First-principles data

We ran HISS+SOC on the (010) surface of phosphorus(V) bromide (PBr₅) in Pbcm (film 8.8 angstroms in thickness) and found that its calculated minimum direct band gap is 3.121 eV.

When Ba₄HfSnRu₂O₁₂ in R-3m is calculated with MACE-MPA-0 (machine-learned potential), the GH is 20.77 GPa, the aggregate Young's modulus Y (VRH) is 58.22 GPa, the C11 is 175.3 GPa, the C12 is 65.32 GPa, the C13 is 58.16 GPa and the C33 is 172.6 GPa.

We ran TM on a neutral Sn-on-Bi antisite in Ba2SnBiO6 in Fm-3m (40-atom cell) and found that its density of states within about 0.4 eV of the Fermi energy is 0.090 states/eV per atom.

When a Pb(Ti) center in Ti₆O in C2/m (sublattice concentration 1/24) is calculated with hybrid DFT (HSE06), the density of states within about 0.4 eV of the Fermi energy is 0.597 states/eV per atom.

We ran r²SCAN+SOC on a P(C) center (next to 4 Ge) in Ge₆Si₅C₃ in Cm (sublattice concentration 1/6) and found that its density of states within about 0.4 eV of the Fermi energy is 0.117 states/eV per atom.

We ran DFT (r2SCAN) on a neutral As(N) center (site 2 of 3) in Ga₂NAs in Pm (24-atom host supercell) and found that its mean outward relaxation of the nearest neighbours around the defect is 0.290 Å and its largest atomic shift in the host crystal is 0.458 Å.

We ran r²SCAN+D4 on the (100) surface of MgCdS2 in P-4m2 (6.1 Å film) and found that its electron affinity (EA) is 3.47 eV.

When the (10-10) MgPb₂Se₃ surface in P-3m1 (film 10.8 angstroms in thickness) is calculated with HSE12, the calculated Eg is 1.36 eV.